Task: estimate the GGA-PBEsol result for the band of the antisymmetric deformation of SiH3 bonded to Si (2 modes per cell) at the reacting site after the step Si2H6(g) → Si2H5* + H* (at two bonded surface atoms (bare Si and bare Si)) on otherwise H-terminated Si(110) (A_cell = 1.3 nm²) (remark: not checked against measurements; the product may have lower forms).
Answer: IR intensity per cell with the field normal to the surface 39 km/mol

Task: estimate the rev-vdW-DF2 result for the band of the rock of CH2 bonded to C and Si (mixed with the rock of CH3 bonded to C; one mode per cell) at the reacting site after the step O-H* + Si(nPr)Cl3 → O-Si(nPr)Cl2* + HCl on OH-terminated amorphous SiO2 (4.1 OH nm⁻²) (A_cell = 1.5 nm²) (remark: not checked against measurements; one small patch, and a learned potential made the glass; the product may have lower forms).
Answer: IR intensity per cell with the field normal to the surface 0.3 km/mol